Computed values

We ran RPBE//rev-vdW-DF2 on the reaction Ti(NH)Cl3* → Ti(NH)Cl2* + Cl* on N/Ti-terminated TiN(100) and found that its barrier height from the adsorbed reactant to the transition state is 0.77 eV.

We ran optB88-vdW//rev-vdW-DF2 on SiHCH3(a) → CH3(a) + SiH(a) on the Si-terminated (111) surface of TiSi2 with the C54 structure (remark: the same calculation in rev-vdW-DF2 missed its lab check) and found that its barrier height from the adsorbed reactant to the transition state is 1.42 eV.

We ran rev-vdW-DF2 on the dissociation of adsorbed CH3CH2CHC to adsorbed CH3CHCHC and H on Sc/Si-terminated ScSi(010) (unit cell with c < a < b) (remark: this method missed its lab check; the program warned about an electronic state) and found that its barrier height from the adsorbed reactant to the transition state is 0.83 eV.

When the reaction (Cp)* → cyclo[CCHCHCHCH]* + H* on Si-terminated tetragonal MoSi2(112) is calculated with optB88-vdW//rev-vdW-DF2 (remark: the same calculation in rev-vdW-DF2 missed its lab check; the surface itself rearranges), the barrier height from the adsorbed reactant to the transition state is 1.52 eV.

We ran r²SCAN+rVV10//rev-vdW-DF2 on the dissociation of adsorbed CH3CH2CH2 into adsorbed CH3CH2CH and H on Ir(211) (remark: the same calculation in rev-vdW-DF2 missed its lab check) and found that its barrier height from the adsorbed reactant to the transition state is 0.10 eV.

When ring cleavage of surface-bound cyclo[C(CH2CH3)(O)CHCHCHCH] to give the open-chain species CH3CH2C(O)CHCHCHCH* on Ni(111) is calculated with optB88-vdW//rev-vdW-DF2 (remark: the same calculation in rev-vdW-DF2 missed its lab check), the barrier height from the adsorbed reactant to the transition state is 0.59 eV.

We ran RPBE//rev-vdW-DF2 on CCHCHCHCC* dissociation to CHCHCHC* + C2* on RuAl(100)-Al and found that its barrier height from the adsorbed reactant to the transition state is 0.77 eV.

When the reaction C2H2* → 2 CH* on Mo/N-terminated β-Mo2N(001) is calculated with rev-vdW-DF2 (remark: this method missed its lab check), the barrier height from the adsorbed reactant to the transition state is 1.59 eV and the transition-state energy referenced to the vapor-phase reactant is -1.17 eV.

When SiBr3I(ads) → SiBr3(ads) + I(ads) on Si-terminated NbSi2(10-12) is calculated with RPBE//rev-vdW-DF2 (remark: the reactant is unbound in this method, so this means little), the barrier height from the adsorbed reactant to the transition state is 0.19 eV.

When Mo(CO)2* → Mo(CO)* + CO* on Mo(111) is calculated with r²SCAN+rVV10//rev-vdW-DF2 (remark: the same calculation in rev-vdW-DF2 missed its lab check; the saddle has no imaginary mode on a rigid slab), the barrier height from the adsorbed reactant to the transition state is 0.34 eV.

We ran RPBE//rev-vdW-DF2 on the reaction CH2N* → HCN* + H* on Si-terminated Mo3Si(110) and found that its barrier height from the adsorbed reactant to the transition state is 1.22 eV.

We ran RPBE//rev-vdW-DF2 on the dissociation of adsorbed CH3C(O)O into adsorbed CH2C(O)O and H on Cu(111) and found that its barrier height from the adsorbed reactant to the transition state is 2.29 eV.

When the reaction RuH(PF3)2* → RuH(PF3)* + PF3* on Ru(0001) is calculated with r²SCAN+rVV10//rev-vdW-DF2 (remark: the same calculation in rev-vdW-DF2 missed its lab check; a bond is so stretched that an adsorbate may be little more than its pieces; a ligand is bound by another atom than usual), the barrier height from the adsorbed reactant to the transition state is 0.02 eV.

When the dissociation of adsorbed CH3O into adsorbed HCHO and H on Pt(111) is calculated with rev-vdW-DF2 (remark: this method missed its lab check), the barrier height from the adsorbed reactant to the transition state is 0.24 eV.

We ran rev-vdW-DF2 on the reaction NH2CH2CH2NH2* → NH2CH2CH2NH* + H* on Al/Ni-terminated NiAl(110) (remark: this method missed its lab check) and found that its barrier height from the adsorbed reactant to the transition state is 0.84 eV and its transition-state energy referenced to the vapor-phase reactant is -0.70 eV.

When the dissociation of TaNBr2* into TaNBr* and Br* on N-terminated ε-TaN(10-11) is calculated with RPBE//rev-vdW-DF2, the barrier height from the adsorbed reactant to the transition state is 0.38 eV.

When RuCl2(CO)2* dissociation to RuCl(CO)2* + Cl* over the Ru/Si-terminated CsCl-type RuSi(110) slab is calculated with RPBE//rev-vdW-DF2 (remark: the saddle has no imaginary mode on a rigid slab), the barrier height from the adsorbed reactant to the transition state is 0.57 eV.

We ran r²SCAN+rVV10//rev-vdW-DF2 on CH3C(C)CH* dissociation to CH3CC* + CH* on Mo5Si3(110)-Si (remark: the same calculation in rev-vdW-DF2 missed its lab check) and found that its barrier height from the adsorbed reactant to the transition state is 0.80 eV.

When the dissociation of adsorbed CH3CH2OH into adsorbed CH2CH2OH and H on W(110) is calculated with RPBE//rev-vdW-DF2, the barrier height from the adsorbed reactant to the transition state is 0.91 eV and the transition-state energy referenced to the vapor-phase reactant is 0.64 eV.

When the HfSi(210) surface reaction CH3Cl* → CH3* + Cl* (Si-terminated slab, cell edges b < c < a) is calculated with optB88-vdW//rev-vdW-DF2 (remark: the same calculation in rev-vdW-DF2 missed its lab check), the barrier height from the adsorbed reactant to the transition state is 0.65 eV and the transition-state energy referenced to the vapor-phase reactant is -0.18 eV.

When Al(CH3CH(CH2)CH3)Br2* → Al(CH3CH(CH2)CH3)Br* + Br* on the Al-terminated Al3Ta(110) surface is calculated with r²SCAN+rVV10//rev-vdW-DF2 (remark: the same calculation in rev-vdW-DF2 missed its lab check; the top lies below the separated reactants or products), the barrier height from the adsorbed reactant to the transition state is 0.37 eV and the transition-state energy referenced to the vapor-phase reactant is -1.97 eV.

We ran RPBE//rev-vdW-DF2 on the elementary step SiHCH3* → SiCH3* + H* at the Co/Si-terminated (110) surface of CoSi2 and found that its barrier height from the adsorbed reactant to the transition state is 0.09 eV.

We ran optB88-vdW//rev-vdW-DF2 on the reaction CHNH2* → CNH2* + H* on Si-terminated ZrSi2(021) (axes c < a < b) (remark: the same calculation in rev-vdW-DF2 missed its lab check) and found that its barrier height from the adsorbed reactant to the transition state is 1.00 eV.

We ran optB88-vdW//rev-vdW-DF2 on the reaction CHCHCCH* → CHCHC* + CH* on Rh(211) (remark: the same calculation in rev-vdW-DF2 missed its lab check) and found that its barrier height from the adsorbed reactant to the transition state is 0.62 eV.

We ran optB88-vdW//rev-vdW-DF2 on the decomposition SiHCl3* → SiHCl2* + Cl* over Si-terminated IrSi(011), indexed with b < a < c (remark: the same calculation in rev-vdW-DF2 missed its lab check; the path may rise further; only an estimate, as no saddle converged) and found that its barrier height from the adsorbed reactant to the transition state is 0.15 eV and its transition-state energy referenced to the vapor-phase reactant is -0.39 eV.

When the reaction H2* → 2 H* on Ni-terminated δ-Ni2Si(100) (axes b < a < c) is calculated with optB88-vdW//rev-vdW-DF2 (remark: the same calculation in rev-vdW-DF2 missed its lab check), the barrier height from the adsorbed reactant to the transition state is 0.48 eV and the transition-state energy referenced to the vapor-phase reactant is -0.04 eV.

We ran optB88-vdW//rev-vdW-DF2 on CHOH* → HCO* + H* on the Ni/Si-terminated NiSi(010) surface (lattice parameters b < a < c) (remark: the same calculation in rev-vdW-DF2 missed its lab check) and found that its barrier height from the adsorbed reactant to the transition state is 0.62 eV.

We ran rev-vdW-DF2 on the elementary step CH3N(CH)CH2CH2N(CH2)CH3* → CH3N(C)CH2CH2N(CH2)CH3* + H* at the Al/Co-terminated (110) surface of CoAl (remark: this method missed its lab check) and found that its barrier height from the adsorbed reactant to the transition state is 0.26 eV.

We ran r²SCAN+rVV10//rev-vdW-DF2 on the reaction Co(CO)* → Co* + CO* on Co/Si-terminated CoSi(100) precovered with 9.4 SiCl per nm² (1.17 nm² cell) (remark: the same calculation in rev-vdW-DF2 missed its lab check on clean surfaces' barriers; the layer rearranges into a higher form than its reference, and a lower one may exist; the barrier may be too high, as the path starts above the reactants' lowest state; the energy of spin polarization is rev-vdW-DF2's; the slab's lower magnetic state isn't used) and found that its barrier height from the adsorbed reactant to the transition state is 1.51 eV and its Ea of the reverse step, with the products adsorbed apart as the reference is 1.46 eV.

We ran rev-vdW-DF2 on splitting of AlH(CH2CHCH2)* into AlH* + CH2CHCH2* on the mixed aluminum/rhodium-terminated RhAl(110) surface (remark: this method missed its lab check) and found that its barrier height from the adsorbed reactant to the transition state is 0.85 eV.

When the reaction Ta(CH3NCH2)(N(CH3)2)4* → Ta(N(CH3)2)4* + CH3NCH2* on Si-terminated TaSi2(10-12) is calculated with optB88-vdW//rev-vdW-DF2 (remark: the same calculation in rev-vdW-DF2 missed its lab check; an earlier saddle may be higher), the barrier height from the adsorbed reactant to the transition state is 1.06 eV.

We ran RPBE//rev-vdW-DF2 on the reaction NO* → N* + O* on Co(0001) and found that its barrier height from the adsorbed reactant to the transition state is 1.22 eV.